First-principles data

crystal; space group; system; functional; result
W3Mo3Al2; R32; (10-10) surface, 10.1 Å film; DFT-PBEsol; workfunction 4.45 eV
TaGeTe4; -; silicon substitutional on germanium (Si_{Ge}) in a sheet, site fraction 1/6; DFT-PBEsol; substitution energy E_sub 0.06 eV
HoSF; P4/nmm, No. 129; -; DFT-HSE06; net magnetic moment μ 1.33 μB/atom
Yb2Ni12As7; P-6, No. 174; cobalt substitutional on nickel (Co_{Ni}) (9-fold site), doped with 8.33% cobalt; BEEF-vdW; DOS near E_F (about ±0.4 eV) 0.622 states/eV per atom